orthorhombic niobium tungsten boride NbW2B (150) surface [#63]
functional: GGA-PBEsol
vacuum work function: 4.57 eV